PW91 gives a 2D sheet of Hf2Pt2SeS7 (remark: doubtful: it includes the strain energy of another functional's geometry) a ΔH_f of -1.0 eV per atom.

DFT-LDA gives GaB2N3 (space group Imm2) (remark: doubtful: it includes the strain energy of another functional's geometry) a ΔH_f of -1.1 eV per atom.

GLLB-SC predicts that the (11-20) face of ordered Si0.5Ge0.5 (space group R-3m, #166) (4.0-Å-thick slab passivated with hydrogen) has a theoretical band gap of 3.1 eV. Experimentally, Si0.5Ge0.5 (alloy, amorphous) has an optical gap of 1.43 eV (film, hydrogenated a-Si,Ge:H, about 50 at.% Ge, magnetron sputtered, Tauc plot).

rev-vdW-DF2 predicts that the neutral tungsten vacancy in 2H-tungsten disulfide (space group P63/mmc, #194) (24-atom host supercell, S-rich regime) has a defect formation energy of 3.3 eV.

DFT-LDA gives the (100) surface of Ti2VMoN2 (space group Imm2) (8.0 Å film) a vacuum work function of 3.8 eV.

GGA-PBE predicts that a (111) film of CdF2 (about 10 Å thick, with Cl for the outermost F) has a mean nearest-neighbor separation of 2.431 Å, an out-of-plane distance between the outermost atoms of 9.206 Å and a distance from a substituted site to the nearest host atom in the film of 2.645 Å.

PET-MAD-S 1.6 (machine-learned potential) gives a rubidium substitutional on barium in BaPtSi3 (space group I4mm, #107) (1 in every 5 substituted) a substitutional energy of 2.3 eV.

MACE-MPA-0+D3(BJ) (machine-learned potential) gives ordered Zr0.25Ti0.75S2 (space group Cmmm, #65) a highest Gamma-point phonon wavenumber of the calculated cell of 395.2 1/cm.

PBE+D3(BJ) predicts that ordered InSe0.5S0.5 (space group P-6m2, #187) has a bulk modulus B of 30 GPa.

GGA-PBEsol gives Sc3TaO7 (space group C2221, #20) a ΔH_f of -3.4 eV per atom.

MACE-MPA-0 (machine-learned potential) predicts that Cs4NaLiGa2Cl12 (space group R3m) has a ΔH_f of -1.8 eV per atom.

GGA-PBEsol predicts that CoPt3Ni2 (space group P4/mmm, #123) has a ΔH_f of -0.1 eV per atom.

GGA-PBE predicts that Sc3In2N5 (space group Immm) has a lowest optical phonon frequency at Γ (imaginary shown as negative) of 104.8 1/cm.

r2SCANh gives a neutral gallium-on-aluminum antisite defect (site 2 of 4) in ordered Al0.8Ga0.2N (space group R3m, #160) (supercell of 40 atoms) a theoretical width of the largest electronic gap close to E_F of 4.164 eV and a theoretical HOMO-LUMO gap of 4.164 eV.

HSE06@PBE gives a 2D sheet of aluminum nitride (space group P-6m2, #187) (4 layers thick) a theoretical band gap of 3.4 eV. Experiment gives bulk AlN (phase not stated) a band gap of 6.2 eV (298 K, second group's measurement, ±0.1 eV, optical absorption).

GGA-PBE gives a boron substitutional on silicon in PbSiGe2 (space group P-4m2, #115) (1 in every 8 substituted) (remark: doubtful) a DOS near E_F (about ±0.4 eV) of 0.158 states/eV per atom.